Calculated properties

Crystal  Symmetry  System  Theory  Remark  Result
Cs3K2Mg4F13  I4/mmm  -  r²SCAN+rVV10  -  Wulff-shape surface energy Σγ_hkl A_hkl/ΣA_hkl 0.34 J m⁻²; percentage of total facet area from the dominant form in the equilibrium morphology 60 %; flatness of the Wulff polyhedron 2.98; elongation ratio of the Wulff shape 1; formation energy of a 5 nm nanoparticle -3.472 eV/atom
BiHfS3Cl  Pnma  -  r²SCAN+rVV10  -  Wulff-shape surface energy Σγ_hkl A_hkl/ΣA_hkl 0.23 J m⁻²; percentage of total facet area from the dominant form in the equilibrium morphology 67 %; flatness of the Wulff polyhedron 1.12; equilibrium crystal shape (ECS) sphericity Ψ 0.75; formation energy of a 5 nm nanoparticle -1.199 eV/atom
trigonal RbLa3Hf4Ta2Te2O24  P-3, trigonal  face: (1 0 4)  DFT (r2SCAN)  -  Wulff-shape surface energy Σγ_hkl A_hkl/ΣA_hkl 0.60 J m⁻²; percentage of total facet area from the dominant form in the equilibrium morphology 56 %; flatness of the Wulff polyhedron 3.35; elongation ratio of the Wulff shape 1; formation energy of a 5 nm nanoparticle -2.918 eV/atom; {104} Wulff area fraction 35 %
trigonal Zr5HgCdPbB8  P3m1, trigonal  -  DFT (r2SCAN)  -  Wulff-shape surface energy Σγ_hkl A_hkl/ΣA_hkl 0.90 J m⁻²; percentage of total facet area from the dominant form in the equilibrium morphology 72 %; flatness of the Wulff polyhedron 4.86; elongation ratio of the Wulff shape 1; equilibrium crystal shape (ECS) sphericity Ψ 0.62; formation energy of a 5 nm nanoparticle -0.656 eV/atom
LaNb3O6  P6322  -  DFT (r2SCAN)  -  Wulff-shape surface energy Σγ_hkl A_hkl/ΣA_hkl 1.74 J m⁻²; percentage of total facet area from the dominant form in the equilibrium morphology 38 %; flatness of the Wulff polyhedron 1.06; elongation ratio of the Wulff shape 1; equilibrium crystal shape (ECS) sphericity Ψ 0.93; formation energy of a 5 nm nanoparticle -2.797 eV/atom
orthorhombic Y4Ga3Te  Cmcm, orthorhombic  -  DFT (r2SCAN)  -  Wulff-shape surface energy Σγ_hkl A_hkl/ΣA_hkl 0.50 J m⁻²; percentage of total facet area from the dominant form in the equilibrium morphology 65 %; flatness of the Wulff polyhedron 3.8; elongation ratio of the Wulff shape 1.07; equilibrium crystal shape (ECS) sphericity Ψ 0.67; formation energy of a 5 nm nanoparticle -0.835 eV/atom
rhombohedral Sc2O3  R-3c, rhombohedral  -  DFT (r2SCAN)  -  Wulff-shape surface energy Σγ_hkl A_hkl/ΣA_hkl 1.48 J m⁻²; percentage of total facet area from the dominant form in the equilibrium morphology 56 %; flatness of the Wulff polyhedron 1; elongation ratio of the Wulff shape 1.04; equilibrium crystal shape (ECS) sphericity Ψ 0.93; formation energy of a 5 nm nanoparticle -3.681 eV/atom
rhombohedral Rb2Ca3Si4Te4O24  R-3, rhombohedral  -  r²SCAN+rVV10  -  Wulff-shape surface energy Σγ_hkl A_hkl/ΣA_hkl 0.51 J m⁻²; percentage of total facet area from the dominant form in the equilibrium morphology 72 %; flatness of the Wulff polyhedron 5.12; elongation ratio of the Wulff shape 1; formation energy of a 5 nm nanoparticle -2.171 eV/atom
orthorhombic LuB  Cmcm, orthorhombic  -  DFT (r2SCAN)  -  Wulff-shape surface energy Σγ_hkl A_hkl/ΣA_hkl 1.36 J m⁻²; percentage of total facet area from the dominant form in the equilibrium morphology 35 %; flatness of the Wulff polyhedron 1.69; elongation ratio of the Wulff shape 1.15; equilibrium crystal shape (ECS) sphericity Ψ 0.88; formation energy of a 5 nm nanoparticle -0.276 eV/atom
tetragonal NaTa6Nb4S4  P4/mmm, tetragonal  -  DFT (r2SCAN)  -  Wulff-shape surface energy Σγ_hkl A_hkl/ΣA_hkl 0.70 J m⁻²; percentage of total facet area from the dominant form in the equilibrium morphology 68 %; flatness of the Wulff polyhedron 4.48; elongation ratio of the Wulff shape 1; equilibrium crystal shape (ECS) sphericity Ψ 0.65; formation energy of a 5 nm nanoparticle -0.498 eV/atom
L12 Pt3Cu  -  -  DFT (r2SCAN)  -  Wulff-shape surface energy Σγ_hkl A_hkl/ΣA_hkl 1.78 J m⁻²; percentage of total facet area from the dominant form in the equilibrium morphology 57 %; flatness of the Wulff polyhedron 1; elongation ratio of the Wulff shape 1; equilibrium crystal shape (ECS) sphericity Ψ 0.93; formation energy of a 5 nm nanoparticle 0.068 eV/atom
tetragonal Li4Au  I4/m, tetragonal  -  r²SCAN+rVV10  -  Wulff-shape surface energy Σγ_hkl A_hkl/ΣA_hkl 0.64 J m⁻²; percentage of total facet area from the dominant form in the equilibrium morphology 36 %; flatness of the Wulff polyhedron 1; elongation ratio of the Wulff shape 1.03; equilibrium crystal shape (ECS) sphericity Ψ 0.96; formation energy of a 5 nm nanoparticle -0.204 eV/atom
CsPd5SnTe2  P4/mmm  -  r²SCAN+rVV10  -  Wulff-shape surface energy Σγ_hkl A_hkl/ΣA_hkl 0.67 J m⁻²; percentage of total facet area from the dominant form in the equilibrium morphology 45 %; flatness of the Wulff polyhedron 2.01; elongation ratio of the Wulff shape 1; equilibrium crystal shape (ECS) sphericity Ψ 0.85; formation energy of a 5 nm nanoparticle -0.490 eV/atom
scheelite-type ZrGeO4  -  -  DFT (PBEsol)  -  Wulff-shape surface energy Σγ_hkl A_hkl/ΣA_hkl 1.28 J m⁻²; percentage of total facet area from the dominant form in the equilibrium morphology 38 %; flatness of the Wulff polyhedron 1.29; elongation ratio of the Wulff shape 1; equilibrium crystal shape (ECS) sphericity Ψ 0.94; formation energy of a 5 nm nanoparticle -2.538 eV/atom
triclinic Hf6O11(CO3)  P-1, triclinic  -  DFT (r2SCAN)  -  Wulff-shape surface energy Σγ_hkl A_hkl/ΣA_hkl 0.76 J m⁻²; percentage of total facet area from the dominant form in the equilibrium morphology 61 %; flatness of the Wulff polyhedron 2.93; elongation ratio of the Wulff shape 1.17; equilibrium crystal shape (ECS) sphericity Ψ 0.70; formation energy of a 5 nm nanoparticle -3.314 eV/atom
hexagonal CsTi18B18O6N6  P-62m, hexagonal  -  r²SCAN+rVV10  -  Wulff-shape surface energy Σγ_hkl A_hkl/ΣA_hkl 0.98 J m⁻²; percentage of total facet area from the dominant form in the equilibrium morphology 75 %; flatness of the Wulff polyhedron 5.95; elongation ratio of the Wulff shape 1; equilibrium crystal shape (ECS) sphericity Ψ 0.57; formation energy of a 5 nm nanoparticle -1.612 eV/atom
hexagonal CdSe  -  -  r²SCAN+rVV10  -  Wulff-shape surface energy Σγ_hkl A_hkl/ΣA_hkl 0.51 J m⁻²; flatness of the Wulff polyhedron 1
trigonal LiTa6Nb12C15S6  P-31m, trigonal  -  DFT (r2SCAN)  -  Wulff-shape surface energy Σγ_hkl A_hkl/ΣA_hkl 0.59 J m⁻²; percentage of total facet area from the dominant form in the equilibrium morphology 76 %; flatness of the Wulff polyhedron 6.28; elongation ratio of the Wulff shape 1; equilibrium crystal shape (ECS) sphericity Ψ 0.54; formation energy of a 5 nm nanoparticle -0.727 eV/atom
rhombohedral CsGd3Cu2O6  R-3m, rhombohedral  -  r²SCAN+U+rVV10  -  Wulff-shape surface energy Σγ_hkl A_hkl/ΣA_hkl 0.68 J m⁻²; percentage of total facet area from the dominant form in the equilibrium morphology 44 %; flatness of the Wulff polyhedron 1.61; elongation ratio of the Wulff shape 1; equilibrium crystal shape (ECS) sphericity Ψ 0.83; formation energy of a 5 nm nanoparticle -2.576 eV/atom
hexagonal CaSi2  P63/mmc, hexagonal  face: (0 0 1)  DFT (r2SCAN)  -  Wulff-shape surface energy Σγ_hkl A_hkl/ΣA_hkl 0.52 J m⁻²; percentage of total facet area from the dominant form in the equilibrium morphology 100 %; flatness of the Wulff polyhedron 1; elongation ratio of the Wulff shape 1.06; equilibrium crystal shape (ECS) sphericity Ψ 0.89; formation energy of a 5 nm nanoparticle -0.262 eV/atom
orthorhombic CaTi2O5  Cmcm, orthorhombic  -  DFT (r2SCAN)  -  Wulff-shape surface energy Σγ_hkl A_hkl/ΣA_hkl 0.84 J m⁻²; percentage of total facet area from the dominant form in the equilibrium morphology 31 %; flatness of the Wulff polyhedron 1.03; elongation ratio of the Wulff shape 1.02; equilibrium crystal shape (ECS) sphericity Ψ 0.92; formation energy of a 5 nm nanoparticle -3.249 eV/atom
tetragonal BaGdCo3B3F  P4/nmm, tetragonal  -  DFT (r2SCAN)  -  Wulff-shape surface energy Σγ_hkl A_hkl/ΣA_hkl 1.23 J m⁻²; percentage of total facet area from the dominant form in the equilibrium morphology 53 %; flatness of the Wulff polyhedron 2.36; elongation ratio of the Wulff shape 1; equilibrium crystal shape (ECS) sphericity Ψ 0.80; formation energy of a 5 nm nanoparticle -0.839 eV/atom
Pt6SnTe  I4mm  -  DFT (r2SCAN)  with most of the surface rearranged  Wulff-shape surface energy Σγ_hkl A_hkl/ΣA_hkl 0.27 J m⁻²; percentage of total facet area from the dominant form in the equilibrium morphology 85 %; flatness of the Wulff polyhedron 10.66; elongation ratio of the Wulff shape 1; equilibrium crystal shape (ECS) sphericity Ψ 0.43
cubic BaIn2O4  Fd-3m, cubic  -  DFT (r2SCAN)  -  Wulff-shape surface energy Σγ_hkl A_hkl/ΣA_hkl 0.82 J m⁻²; percentage of total facet area from the dominant form in the equilibrium morphology 58 %; flatness of the Wulff polyhedron 1; elongation ratio of the Wulff shape 1; equilibrium crystal shape (ECS) sphericity Ψ 0.94; formation energy of a 5 nm nanoparticle -2.000 eV/atom
YLF (LiYF4)  -  -  DFT (r2SCAN)  -  Wulff-shape surface energy Σγ_hkl A_hkl/ΣA_hkl 0.67 J m⁻²; percentage of total facet area from the dominant form in the equilibrium morphology 58 %; flatness of the Wulff polyhedron 1; elongation ratio of the Wulff shape 1.14; equilibrium crystal shape (ECS) sphericity Ψ 0.93; formation energy of a 5 nm nanoparticle -3.994 eV/atom
NaMnAs  P4/nmm  -  DFT (r2SCAN)  -  Wulff-shape surface energy Σγ_hkl A_hkl/ΣA_hkl 0.50 J m⁻²; percentage of total facet area from the dominant form in the equilibrium morphology 46 %; flatness of the Wulff polyhedron 2.51; elongation ratio of the Wulff shape 1; equilibrium crystal shape (ECS) sphericity Ψ 0.80; formation energy of a 5 nm nanoparticle -0.587 eV/atom
tetragonal CsMn6Ge2  P4/mmm, tetragonal  -  DFT (r2SCAN)  -  Wulff-shape surface energy Σγ_hkl A_hkl/ΣA_hkl 0.56 J m⁻²; percentage of total facet area from the dominant form in the equilibrium morphology 57 %; flatness of the Wulff polyhedron 3.14; elongation ratio of the Wulff shape 1; equilibrium crystal shape (ECS) sphericity Ψ 0.75; formation energy of a 5 nm nanoparticle 0.061 eV/atom
rhombohedral La5Nd2O10  R-3m, rhombohedral  -  DFT (r2SCAN)  -  Wulff-shape surface energy Σγ_hkl A_hkl/ΣA_hkl 0.70 J m⁻²; flatness of the Wulff polyhedron 1.27; elongation ratio of the Wulff shape 1; equilibrium crystal shape (ECS) sphericity Ψ 0.86; formation energy of a 5 nm nanoparticle -3.454 eV/atom
Sr2(SO4)2·H2O  P3121  -  DFT (r2SCAN)  with most of the surface rearranged  Wulff-shape surface energy Σγ_hkl A_hkl/ΣA_hkl 0.39 J m⁻²; percentage of total facet area from the dominant form in the equilibrium morphology 78 %; flatness of the Wulff polyhedron 1; elongation ratio of the Wulff shape 2.06; equilibrium crystal shape (ECS) sphericity Ψ 0.82; formation energy of a 5 nm nanoparticle -2.085 eV/atom
tetragonal SnTe  I4/m, tetragonal  -  r²SCAN+rVV10  -  Wulff-shape surface energy Σγ_hkl A_hkl/ΣA_hkl 0.30 J m⁻²; percentage of total facet area from the dominant form in the equilibrium morphology 34 %; flatness of the Wulff polyhedron 1; elongation ratio of the Wulff shape 1.37; equilibrium crystal shape (ECS) sphericity Ψ 0.93; formation energy of a 5 nm nanoparticle -0.144 eV/atom
SbSe2  C2/m  -  r²SCAN+rVV10  -  Wulff-shape surface energy Σγ_hkl A_hkl/ΣA_hkl 0.31 J m⁻²; percentage of total facet area from the dominant form in the equilibrium morphology 37 %; flatness of the Wulff polyhedron 1.47; elongation ratio of the Wulff shape 1.38; equilibrium crystal shape (ECS) sphericity Ψ 0.86; formation energy of a 5 nm nanoparticle -0.169 eV/atom
tetragonal CsNaSe  P4/nmm, tetragonal  -  r²SCAN+rVV10  -  Wulff-shape surface energy Σγ_hkl A_hkl/ΣA_hkl 0.32 J m⁻²; percentage of total facet area from the dominant form in the equilibrium morphology 41 %; flatness of the Wulff polyhedron 1.81; elongation ratio of the Wulff shape 1; equilibrium crystal shape (ECS) sphericity Ψ 0.88; formation energy of a 5 nm nanoparticle -1.249 eV/atom